First-principles data

Compound, System, Method, Remark, Highest thermodynamically stable charge state [e]
monoclinic zirconium dioxide, Ce replacing Zr (CeZr), DD-RSH-CAM, the carriers may be the host's own; a charge may not be stable; not checked against measurements, 2